## La-Pt-Ga-Al compound La2Pt4GaAl3 [P-4m2, #115]
AM05 results
volume: 19 Å³/atom